Calculations on the Zr-Ru-Rh-Al compound ZrRuRhAl (F-43m) with r2SCAN, with independent particles yield a k (film, λ = 365 nm) of 2.50 and a film refractive index at 365 nm of 4.03. With DFT (r2SCAN), we obtain for the Ti-Nb-Al compound TiNb3Al20 (P312) a shear modulus of 59 GPa and a Young's modulus of elasticity of 151 GPa. With DD-r2SCANH with spin-orbit coupling, we obtain for Cs4SCl2 (Cmmm) a DD-r²SCANH direct–fundamental gap difference E_g,dir − E_g of 0.19 eV. Calculations on columbite-type tin dioxide (temperature: 300) with DFT (r2SCAN) yield a phonon thermal conductivity κ_ph in the direction where it is highest, from the Boltzmann equation with r2SCAN at 300 K of 31.32 W m⁻¹ K⁻¹, a κ_L (avg., isotopically pure, 300 K, r2SCAN-BTE) of 29.12 W m⁻¹ K⁻¹, a four-phonon scattering rate of heat-carrying phonons normalized to their total rate at 300 K (Boltzmann equation, r2SCAN functional) of 3.0 %, a phonon mean free path at 50% cumulative lattice thermal conductivity at 300 K (BTE, r2SCAN) of 96.3 nm, a BTE-calculated LTC along the a axis at 300 K using r2SCAN of 27.58 W m⁻¹ K⁻¹ and a phonon thermal conductivity along b at 300 K from r²SCAN Boltzmann transport calculations of 25.18 W m⁻¹ K⁻¹. In the lab, SnO2 (rutile, P42/mnm) shows a thermal conductivity of 55 W/(m K) (in the basal plane). With Boltzmann equation in r2SCAN, we obtain for Zn3Sb2Se6 (I-43m) (temperature: 300) an average lattice thermal conductivity at 300 K from the Boltzmann transport equation with r2SCAN of 3.33 W m⁻¹ K⁻¹, a 300 K lattice thermal conductivity (LTC) in the lowest-κ direction from r2SCAN Boltzmann transport calculations of 3.33 W m⁻¹ K⁻¹, a ratio of maximum to minimum directional lattice thermal conductivity at 300 K from the Boltzmann transport equation with the r2SCAN functional of 1.00, a mean relative spectral width of the phonon modes at 300 K from Boltzmann transport theory at the r²SCAN level of 0.80 % and a r2SCAN BTE coherent share of κ_lat at 300 K of 4.00 %. With r2SCAN+U, we obtain for Cu2Nb4O11 (Cc) a theoretical E_g^dir of 1.82 eV. With DFT (r2SCAN), we obtain for BeZnSnGeAs4(102) surface (I-4) an E_surf of 0.81 J/m^2. With r2SCAN+rVV10, we obtain for hafnium oxysulfide (P2_13) a shear modulus of 66 GPa and a Young's modulus of elasticity of 173 GPa.